Calculations on HgSe in C2/m with optB88-vdW yield a calculated band gap of 0.0 eV. When HgSe (F-43m) is measured, the band gap is 0.0 eV (zero-gap material). With r2SCAN, we obtain for NaKInGaF6 in F-43m a lowest zone-center optical phonon frequency (negative if imaginary) of 41.45 cm^-1. With SevenNet-l3i5 (machine-learned potential), we obtain for La2Y2Sn2O in I4/mmm (remark: without LO-TO splitting) a highest Γ-point phonon frequency of 276 cm^-1. Calculations on RuAl7 in Cmmm with r2SCAN yield a V/N of 15 Å^3/atom.